*CH₃C(CH)O → *CH₃CCH + *O on the Al/Co-terminated CoAl(110) facet; optB88-vdW//rev-vdW-DF2 (remark: the same calculation in rev-vdW-DF2 missed its lab check); activation energy from the adsorbed reactant 0.29 eV
the reaction CH2* → CH* + H* on Ni/Si-terminated NiSi(111); r2SCAN+rVV10//rev-vdW-DF2 (remark: the same calculation in rev-vdW-DF2 missed its lab check); activation energy from the adsorbed reactant 1.37 eV
the reaction Rh(cod)(Cp)* → Rh(cyclo[CH2CH2CHCHCH2CHCHCH])(Cp)* + H* on Rh(111) precovered with 10.2 H per nm², 1.57 nm² cell, cod: 1,5-cyclooctadiene; RPBE//rev-vdW-DF2 (remark: the reactant is unbound in this method, so this means little); activation energy from the adsorbed reactant 0.68 eV
the reaction Al(CH3CH(CH2)CH3)2(CH3)* → Al(CH3CH(CH2)CH3)(CH3)* + CH3CH(CH2)CH3* on Al-terminated Al3Ta(110); r2SCAN+rVV10//rev-vdW-DF2 (remark: the same calculation in rev-vdW-DF2 missed its lab check; a bond is so stretched that an adsorbate may be little more than its pieces; the saddle has no imaginary mode on a rigid slab; the path may not begin at the reactant's pose); activation energy from the adsorbed reactant 0.32 eV
elementary step CF₃C(O)₂CHC(CF₃)O* + * → CF₂C(O)CHC(CF₃)(O)O* + F* on Cu(111); rev-vdW-DF2 (remark: this method missed its lab check); activation energy from the adsorbed reactant 1.04 eV
elementary step HCHO* + * → HCO* + H* on Ni(111); RPBE//rev-vdW-DF2; activation energy from the adsorbed reactant 0.35 eV; Ea,app (from the gas-phase reactant) 0.12 eV
cyclo[CH(SiCl₃)CHCHCHCH]* ⟶ cyclo[CH(SiCl₂)CHCHCHCH]* + Cl* on CoSi₂(111) with Si termination; RPBE//rev-vdW-DF2 (remark: the reactant is unbound in this method, so this means little); activation energy from the adsorbed reactant 1.29 eV
the reaction CO2* → CO* + O* on Al-terminated γ-TiAl(110); RPBE//rev-vdW-DF2; activation energy from the adsorbed reactant 0.08 eV; Ea,app (from the gas-phase reactant) -0.13 eV
SiF₃CH₃* → SiF₂CH₃* + F* step on the Si-terminated PtSi(011) slab (axes b < a < c); rev-vdW-DF2 (remark: this method missed its lab check); activation energy from the adsorbed reactant 0.99 eV; Ea,app (from the gas-phase reactant) 0.70 eV
bond cleavage in SiF₃CH₃* yielding CH₃* and SiF₃* on a hexagonal MoSi₂(101̄1) surface terminated by Si atoms; optB88-vdW//rev-vdW-DF2 (remark: the same calculation in rev-vdW-DF2 missed its lab check); activation energy from the adsorbed reactant 2.01 eV; Ea,app (from the gas-phase reactant) 1.61 eV
decomposition SiCl₂I* → SiClI* + Cl* over Ni-terminated δ-Ni₂Si(100), indexed with b < a < c; r2SCAN+rVV10//rev-vdW-DF2 (remark: the same calculation in rev-vdW-DF2 missed its lab check; a bond is so stretched that an adsorbate may be little more than its pieces); activation energy from the adsorbed reactant 0.33 eV
the reaction Ru(C2H5)Cp(CO)2* → Ru(C2H5)Cp(CO)* + CO* on Ru(0001) precovered with 1.9 (Cp) per nm², 1.59 nm² cell; RPBE//rev-vdW-DF2 (remark: the reactant is unbound in this method, so this means little); activation energy from the adsorbed reactant 0.02 eV
the reaction Hf(NH2)* → Hf* + NH2* on Hf/N-terminated HfN(100); r2SCAN+rVV10//rev-vdW-DF2 (remark: the same calculation in rev-vdW-DF2 missed its lab check; the program warned about an electronic state); activation energy from the adsorbed reactant 1.24 eV
SiI* dissociation to I* + Si* over Si-terminated TaSi₂(101̄2); RPBE//rev-vdW-DF2 (remark: the saddle is mainly another motion than the bond's breaking); activation energy from the adsorbed reactant 0.58 eV
*CoH(PF₃)₂ → *Co(PF₃)₂ + *H on the Co/Si-terminated CoSi(100) facet; rev-vdW-DF2 (remark: this method missed its lab check); activation energy from the adsorbed reactant 0.44 eV
HCOOH(a) → HCO(a) + OH(a) on fluorine-precovered molybdenum (110) at 10.7 F nm⁻², surface cell area 1.12 nm²; RPBE//rev-vdW-DF2 (remark: the layer rearranges into a higher form than its reference, and a lower one may exist; the layer has a lower arrangement that the search missed; the barrier may be too high, as the path starts above the reactants' lowest state); activation energy from the adsorbed reactant 0.65 eV; reverse barrier referenced to the products adsorbed separately 2.06 eV
*CH₃CH(CH₃)NCHCNCH(CH₃)CH₃ → *CH₃CH(CH₃)NCHCNC(CH₃)CH₃ + *H on NiSi₂(111) (Si-terminated); optB88-vdW//rev-vdW-DF2 (remark: the same calculation in rev-vdW-DF2 missed its lab check); activation energy from the adsorbed reactant 0.69 eV
elementary step Al(CH₃)₂Cl* → Al(CH₃)Cl* + CH₃* over the Al/Ni termination of NiAl(110) after deposition of 12.8 Al atoms per nm², surface cell area 0.94 nm²; RPBE//rev-vdW-DF2; activation energy from the adsorbed reactant 0.10 eV; Ea,app (from the gas-phase reactant) -0.39 eV; ΔEa,app (covered − clean), with gas-phase reference states -0.45 eV
CHNH_ads → HCN_ads + H_ads on aluminum-terminated theta-phase CuAl₂(001); RPBE//rev-vdW-DF2; activation energy from the adsorbed reactant 1.66 eV
the reaction ScCpCl* → Sc(Cp)* + Cl* on Al/Sc-terminated Al3Sc(111); RPBE//rev-vdW-DF2 (remark: the saddle has no imaginary mode on a rigid slab); activation energy from the adsorbed reactant 0.82 eV
the reaction SiHCl3* → SiCl3* + H* on W(110); optB88-vdW//rev-vdW-DF2 (remark: the same calculation in rev-vdW-DF2 missed its lab check; it probably has a faster way to split; the saddle is mainly another motion than the bond's breaking); activation energy from the adsorbed reactant 0.11 eV; Ea,app (from the gas-phase reactant) -0.47 eV
the reaction Ti(N(CH3)2)(Cp)* → Ti(Cp)* + N(CH3)2* on Al-terminated Al3Ti(110); optB88-vdW//rev-vdW-DF2 (remark: the same calculation in rev-vdW-DF2 missed its lab check; the program warned about an electronic state); activation energy from the adsorbed reactant 0.88 eV
the reaction SiI2CH3* → SiICH3* + I* on Si-terminated tetragonal WSi2(112); RPBE//rev-vdW-DF2; activation energy from the adsorbed reactant 0.35 eV
surface reaction COOH(a) → CO(a) + OH(a) over Si-terminated IrSi(011) (axes b < a < c); RPBE//rev-vdW-DF2 (remark: the saddle is mainly another motion than the bond's breaking); activation energy from the adsorbed reactant 0.93 eV